First-principles data

Sn7S2Se2Te3 (R-3m, no. 166) by HSE12 -> theoretical VBM–CBM gap 0.00 eV
Pt2Co3 (R-3m, no. 166) by LDA (VWN) -> net spin moment 1.16 μ_B/atom
6H-zinc monosulfide by WC (remark: doubtful: it includes the strain energy of another functional's geometry) -> formation energy per atom -0.83 eV/atom; vs measured: ZnS (phase not stated): formation enthalpy -205.6 kJ/mol (298 K)
AgCuCdSiTe4 (I-4) by PET-OMat-S (machine-learned potential) -> formation energy per atom -0.18 eV/atom